First-principles data

compound, system, functional, remark, "Cu 2p3/2 BE (vs. EF, one-point calibration to experiment) [eV]", Cu 2p3/2 core-level shift with respect to the substrate line [eV], ΔBE_initial(Cu 2p3/2) vs. substrate peak [eV], screening component of the substrate-referenced copper 2p3/2 binding-energy shift [eV]
bare Cu(110) slab, "surface Cu atom (bonded to 2 H and 7 Cu; 0.2 Å above the adsorbate-free surface's top heavy atom) beside the adsorbed product of the step H2 → H* + H* (H2 dissociates at a bond to H), surface coverage 0.93 nm⁻²", r2SCAN ΔSCF on r2SCAN+rVV10 geometries, the product may have lower forms, 932.66, -0.14, -0.07, -0.07